DFT results

r2SCAN meta-GGA gives La3ThO6I (Cmcm) a bulk modulus of 58 GPa. r2SCAN meta-GGA predicts that Ti8Mo9Al47 (Pmmm) has a bulk modulus of 135 GPa.